amorphous In-Ga-Zn oxide (In:Ga:Zn = 10:1:1), O atom (bonded to 4 In; 2.98 Å from the defect) at an O vacancy (charge 0; the missing O was bonded to 3 In; nearest metals In at 1.7 Å, In at 2.1 Å, In at 2.1 Å, In at 3.1 Å and In at 3.6 Å) / LAK on r2SCAN geometries (remark: such values missed their lab check; a learned potential made the glass) / NQCC C_Q for ¹⁷O -1.38 MHz
CHCHCHCHCHC on N/Ti-terminated TiN(100) / r2SCAN+rVV10//rev-vdW-DF2 (remark: the same calculation in rev-vdW-DF2 missed its lab check) / formation energy relative to CH₄(g) and H₂(g) 9.20 eV
rhombohedral zirconium dibromide [R3̄] / r2SCAN+rVV10//rev-vdW-DF2 (remark: not checked against measurements; has imaginary modes; open d shells are described poorly without a U) / enthalpy of formation (from solid Zr and Br₂ gas) -1.66 eV/atom
paolovite (Pd₂Sn), r²SCAN meta-GGA geometry, axes labelled c, a, b from longest to shortest / DFT-PBEsol / resistivity–mean free path product for transport along a, constant-λ approximation 13.9 ×10⁻¹⁶ Ω m² / product of bulk resistivity and electron mean free path for current along b, with constant mean free path 12.3 ×10⁻¹⁶ Ω m² / ρ₀λ product along c (constant mean free path approximation) 17.7 ×10⁻¹⁶ Ω m² / resistivity times electron mean free path (same λ for all states, from the directional mean of the conductivity) 14.3 ×10⁻¹⁶ Ω m²
TiBr₄ on Ru(0001) with one hcp-hollow O per four surface Ru atoms in a (2×2) arrangement, adsorbed as the whole molecule, 0.99 per square nanometre / r2SCAN+rVV10 (remark: partly dissociated, with a bond stretched by over 18%; at best metastable, as a reacted form is lower in r2SCAN+rVV10; a bond of the surface opens) / d_min(Ti_ads-Ru_surf) 2.63 Å / d_min(Br_ads-Ru_surf) 2.56 Å / d_min(Ti_ads-O_surf) 1.82 Å / largest adsorption-induced change in Br-Ti bond length 0.535 Å
reaction Al(N(CH3)2)(Cp)* → Al(N(CH3)2)* + (Cp)* on Al-terminated γ-TiAl(110) / optB88-vdW//rev-vdW-DF2 (remark: the same calculation in rev-vdW-DF2 missed its lab check) / ETS − EIS, with the adsorbed reactant as initial state 0.82 eV
pair of neutral Ar and In atoms in vacuum, Φ = V/VC, with VC the bare-nucleus Coulomb repulsion, lowest electronic state found / scalar-relativistic r2SCAN (remark: not checked against measurements) / Coulomb screening factor for atoms 1.2 Å apart 0.00629 / Coulomb screening factor for atoms 1.3 Å apart 0.00473 / Coulomb screening factor for atoms 1.4 Å apart 0.00354 / Coulomb screening factor for atoms 1.5 Å apart 0.00263 / Coulomb screening factor for atoms 1.6 Å apart 0.00195 / Coulomb screening factor for atoms 1.8 Å apart 0.00107
monoclinic HZO [Pc], defect pair of an oxygen-site vacancy and a hafnium-site vacancy, polar orthorhombic phase, Hf and Zr in alternate (001) planes, charge -3, spin 1/2, on the O site with 2 Hf and 1 Zr at a mean 2.11 Å, about C1 symmetry, nucleus: Zr with 6 O at 2.02 to 2.28 Å, with the most spin / r2SCAN on HSE06 geometries (remark: not checked against measurements) / ⁹¹Zr nuclear quadrupole coupling constant (NQCC) -59.4 MHz
amorphous Al2O3 with 7.2 OH per nm², reaction O-[C3H9Si]* + AlMe3 → O-AlMe2* + [C3H9Si]Me (AlMe3 = trimethylaluminium) at a full inhibitor layer of (dimethylamino)trimethylsilane (bound by SiMe3(NMe2) + H* → SiC3H9* + C2H7N; 2.7 per nm²), 1.11 nm² cell, gas at 10 Pa / transition-state theory on r2SCAN+rVV10 (remark: not checked against measurements; one patch of a glass that a learned potential made; the slab has a lower form; with estimated vibrations) / log10(ν / s⁻¹) of the reaction out of the adsorbed state at 250 °C 13.1 / log k (base 10, k in s⁻¹) for the surface reaction from the adsorbed state at 250 °C -1.0
c-silicon, defect pair of a nitrogen interstitial and a substitutional antimony atom, total spin moment of 0 μB in the +2 charge state and 1 μB in the +1 charge state / DFT-HSE06 (remark: such values missed their lab check) / ΔE_rel at q = +2, initial geometry q = +1 0.16 eV / Huang-Rhys parameter for charge state +2, from the relaxed geometry of charge state +1 8.1 / effective harmonic phonon energy of the q = +2 potential energy curve in the +2/+1 configuration coordinate diagram 20 meV / ΔE_rel at q = +1, initial geometry q = +2 0.12 eV / Huang-Rhys parameter for charge state +1, from the relaxed geometry of charge state +2 5.0 / effective harmonic phonon energy of the q = +1 potential energy curve in the +2/+1 configuration coordinate diagram 23 meV
bare a-InGaZnO₄ surface, surface Zn atom (bonded to 3 O, and to S of the adsorbate; 1.5 Å below the adsorbate-free surface's top heavy atom; one of 2 alike) beside reacted EtSH (split into C2H5S (on Zn) and H (on O)), adsorbed at a surface density of 0.86 × 10¹⁴ per cm² / r2SCAN+rVV10 (remark: one small patch, and a learned potential made the glass; other products may be lower) / shortest Zn-O bond distance 1.91 Å / maximum bond distance r_max(Zn–O) 2.06 Å / zinc–sulfur bond distance to the adsorbate 2.31 Å
amorphous SiO₂ with a surface OH density of 4.1 nm⁻², band of the rock of CH3 bonded to N (mixed with the antisymmetric N-C stretch of CH3 bonded to N; the 4th highest in wavenumber of 4 such; one mode per cell) at the reacting site after the step O-H* + O-Hf(C5H5)(NMe2)2* → (O)2Hf(C5H5)(NMe2)* + HNMe2 (earlier: HfCp(NMe2)3 binds at O-H and loses NMe2 as HNMe2), slab model with a cell area of 1.5 nm² / rev-vdW-DF2 (remark: not checked against measurements; one small patch, and a learned potential made the glass; the product may have lower forms) / IR intensity per cell with the field normal to the surface 0.2 km/mol